amorphous Al2O3 with 7.2 OH per nm², MoCl5 adsorbed on a full inhibitor layer of butylphosphonic acid (bound by BuPO3H2 + OH* → PC4H10O3* + H2O; 5.4 per nm²), 1.11 nm² cell by HSE06-D3(BJ)//r²SCAN+rVV10 (remark: not checked against measurements; one patch of a glass that a learned potential made; the reference layer relaxed to a lower form; the slab has a lower form) => non-dissociative adsorption energy (negative if bound) -0.61 eV